We ran TASK on an O vacancy near the interface of orthorhombic HfO2(100) on amorphous Al2O3 (2.8 Å into the orthorhombic HfO2 from interface 2, at a site bonded to 4 Hf) (remark: one site in one model; a metastable level in HSE06; a nearby site is lower; a lower state of another sort isn't counted; the same calculation in HSE06 missed its lab check) and found that its trap level E_t(+2/+1) referenced to E_V of orthorhombic HfO2 is 3.38 eV.